Calculated properties

Ge4SnSiN8 in P1 by LDA (remark: doubtful: it includes the strain energy of another functional's geometry) => energy relative to the composition-weighted average of Ge2SiN4 and Ge2SnN4 in their Cc forms 4.365 meV atom⁻¹